First-principles data

r2SCAN+rVV10 predicts that PbSb2O6-type strontium metaantimonate has an E_form of -2.14 eV/atom.